Simulation summary

O interstitial in amorphous In-Ga-Zn-O (In:Ga:Zn = 1:2:1), site-averaged value
functional: HSE06 (relaxed in HSE06) + transition-state theory with r²SCAN prefactors
remark: a learned potential made the glass; not checked against measurements; it may sooner change its charge at most sites; a lower hop is often missed
log10 of the per-second rate at which the O–O bond moves to another pair of O by its lowest-barrier path, charge state 0, at 100 °C: -7.6
log10 of the per-second rate at which the O–O bond moves to another pair of O by its lowest-barrier path, charge state 0, at 250 °C: -1.7
log10 of the per-second rate at which the O–O bond moves to another pair of O by its lowest-barrier path, charge state 0, at 400 °C: 1.6

O interstitial in amorphous In-Ga-Zn-O (In:Ga:Zn = 2:1:2), site-averaged value
functional: HSE06 + transition-state theory with r²SCAN prefactors
remark: a learned potential made the glass; not checked against measurements; it may sooner change its charge at some sites; a lower hop is often missed
log10(rate/s⁻¹) of the lowest-barrier onward hop of the spare oxide ion, q = -2, T = 100 °C: 4.7
log10(rate/s⁻¹) of the lowest-barrier onward hop of the spare oxide ion, q = -2, T = 250 °C: 7.0
log10(rate/s⁻¹) of the lowest-barrier onward hop of the spare oxide ion, q = -2, T = 400 °C: 8.2

hydrogen interstitial defect in a-In-W-O, In/W = 5/1, site-averaged value
functional: HSE06 (relaxed in HSE06) + transition-state theory with r²SCAN prefactors
remark: a learned potential made the glass; not checked against measurements
base-10 logarithm of the transition-state-theory rate (per second) of the lowest-barrier proton migration step to another O, q = +1, 100 °C: 3.3

substitutional Cl on the O site in amorphous Ga-Zn-O (Ga:Zn = 1:1), site-averaged value
functional: HISS + transition-state theory with r²SCAN prefactors
remark: a learned potential made the glass; not checked against measurements; a lower hop is often missed; one hop doesn't show how mobile it is
log10 of the lowest-barrier hop rate per second, charge +1, Cl moving to another site, at 100 °C: -9.4
log10 of the lowest-barrier hop rate per second, charge +1, Cl moving to another site, at 250 °C: -2.9
log10 of the lowest-barrier hop rate per second, charge +1, Cl moving to another site, at 400 °C: 0.7

O vacancy with two H inside, in amorphous InGaZnO (cation ratio In:Ga:Zn = 4:2:3), site-averaged value
functional: r²SCAN + transition-state theory
remark: a learned potential made the glass; not checked against measurements; in r2SCAN it would probably ionise first at some sites; leaves out hops that are too fast for the theory, which lowers the mean
log10 hopping rate [s⁻¹], easiest (lowest-Ea) H hop among metals, charge 0, 400 °C: 8.3

an O vacancy in amorphous Ga-Sn-Zn oxide (Ga:Sn:Zn = 1:2:4), mean over sites
functional: r²SCAN + transition-state theory
remark: a learned potential made the glass; not checked against measurements
log10 rate constant (s⁻¹) at 100 °C for the lowest-barrier vacancy migration step, q = +2: 4.7
log10 rate constant (s⁻¹) at 250 °C for the lowest-barrier vacancy migration step, q = +2: 7.1
log10 rate constant (s⁻¹) at 400 °C for the lowest-barrier vacancy migration step, q = +2: 8.5

an O vacancy holding two H in amorphous InGaZnO4 of low density (5.53 g/cm³), mean over sites
functional: DD-PBE0 + transition-state theory with r²SCAN prefactors
remark: a learned potential made the glass; not checked against measurements
log10 of the lowest-barrier hop rate per second, two H on metals → H₂, charge 0, 100 °C: -5.8
log10 of the lowest-barrier hop rate per second, two H on metals → H₂, charge 0, 250 °C: -0.3
log10 of the lowest-barrier hop rate per second, two H on metals → H₂, charge 0, 400 °C: 2.8